At the r2SCAN level, Al2 La1 Lu1 O6 (I-42m, No. 121) (uniaxial [001] strain of +1.2%) shows a calculated E_gap of 4.30 eV.
According to PBE, a 2D sheet of Ag1 Ga1 S1 Se1 (with the lattice vectors of InGaSSe) has a calculated E_gap of 0.00 eV.
According to HSE06, O2 Ti1 (P42/nmc, No. 137) (with the lattice vectors of ZrO2) has a calculated E_gap of 3.06 eV. As measured, unstrained O2 Ti1 (phase not stated) has a band gap of 3.2 eV (bulk).
According to HSE06, Pb2 W1 (P6222, No. 180) (with the lattice vectors of WSn2) has a calculated E_gap of 0.00 eV.
According to GW (G₀W₀@PBE), Bi1 Ga1 Ge2 S5 (P3m1, No. 156) has a calculated E_gap of 0.66 eV.
At the PBE0@PBE level, O6 Si1 Sn1 Zn2 (R3, No. 146) shows a calculated E_gap of 4.35 eV.
According to HSE06@PBE, As1 F6 Li1 (R-3, No. 148) (biaxially strained by +2% in the (10-10) plane) has a calculated E_gap of 7.37 eV.
At the HSE06@PBE level, Pt1 Se4 Zr1 (P2/c, No. 13) (biaxially strained by +1% in the (100) plane) shows a calculated E_gap of 0.74 eV.
At the HSE06 level, Cu2 Ga1 O4 Sc1 (Imm2, No. 44) shows a calculated E_gap of 2.83 eV.
At the GLLB-SC level, Se1 Zn1 (P63mc, No. 186) (with the lattice vectors of ZnS) shows a calculated E_gap of 3.27 eV. When unstrained Se1 Zn1 (wurtzite, P63mc) is measured, the band gap is 2.8 eV.
According to PW91, Li1 Pd1 Pt6 (P4/mmm, No. 123) (uniaxial strain ∥ [001]: -3%, transverse dimensions constant) has a calculated E_gap of 0.00 eV.
At the r2SCAN level, Sn1 Th2 (I4/mcm, No. 140) shows a calculated E_gap of 0.00 eV.
According to HSE06, Ba2SnSi2O8 (P4bm) has a calculated E_gap of 4.78 eV.
According to HSE06@PBE, Ba1 O6 Pb1 Zr2 (Pmm2, No. 25) (under 2.5 GPa pressure) has a calculated E_gap of 4.88 eV.
According to GW (G₀W₀@PBE), Ga3 In1 S2 Se2 (P3m1, No. 156) (biaxially strained by -2.25% in the (0001) plane) has a calculated E_gap of 2.21 eV.
At the PW91 level, O6 Si2 Ti1 (C222, No. 21) (+3% biaxial strain in (001), no Poisson relaxation) shows a calculated E_gap of 3.72 eV.